Computed values

Q: What does HSE06 give for V_O near the a-SiO2/a-InGaZnO4 interface (3.0 Å into the amorphous SiO2 from interface 2, at a site bonded to 2 Si) (remark: one site in one model; a metastable level; this method missed its lab check)?
A: The (+1/0) charge transition level above the VBM of amorphous InGaZnO4 is 2.47 eV, the separation between the amorphous InGaZnO4 conduction-band edge and the +1/0 trap level, EC − Et is 0.15 eV, the (+1/0) charge transition level above the VBM of amorphous SiO2 is 3.43 eV and the separation between the amorphous SiO2 conduction-band edge and the +1/0 trap level, EC − Et is 4.04 eV.

Q: What does TASK give for an O vacancy with 2 N in place of 2 O beside it near the interface of amorphous Al2O3 on amorphous InGaZnO4 (0.7 Å into the amorphous InGaZnO4 from interface 2) (remark: one site in one model; a metastable level in HSE06; the glass itself may hold the carrier; includes a wider rearrangement of the stack; an unsure charge correction; the same calculation in HSE06 missed its lab check)?
A: The (+4/+3) charge transition level above the VBM of amorphous InGaZnO4 is 1.52 eV.

Q: What does HISS give for missing O atom with F added, near the boundary of amorphous HfO2 on amorphous InGaZnO4 (1.0 Å into the amorphous InGaZnO4 from interface 1) (remark: one site in one model; one charge is only metastable; includes a wider rearrangement of the stack; the same calculation in HSE06 missed its lab check)?
A: The (+1/0) charge transition level above the VBM of amorphous InGaZnO4 is 5.48 eV.